When S_O in beta-Ga2O3 (charge +3, spin 1/2, on the O site with 3 Ga at a mean 1.91 Å, about C1 symmetry, nucleus: Ga with 5 O at 1.89 to 2.03 Å and 1 S at 2.51 Å, 2.51 Å from the atom with the most spin) is calculated with HSE06 (remark: this charge is never the stable one; the isotropic part lacks core polarization), the ⁶⁹Ga A-tensor eigenvalue of least magnitude is -35.9 MHz, the gallium-69 hyperfine parameter along the principal axis of second-strongest coupling is -48.6 MHz and the gallium-69 hyperfine parameter along the principal axis of strongest coupling is -49.5 MHz.

We ran HSE06 on the F_N–Fe_Ga complex in GaN (charge +1, spin 2, about Cs symmetry, nucleus: Ga with 4 N at 1.91 to 1.96 Å, 3.22 Å from the atom with the most spin, mean of 2 alike) (remark: the isotropic part lacks core polarization) and found that its ⁶⁹Ga A-tensor eigenvalue of least magnitude is 13.8 MHz, its gallium-69 hyperfine parameter along the principal axis of second-strongest coupling is 14.5 MHz and its gallium-69 hyperfine parameter along the principal axis of strongest coupling is 17.5 MHz.